Simulation summary

## Mn₅Rh₄Au₄Sn in P4/nmm
r2SCAN results
E_form: -0.4 eV atom⁻¹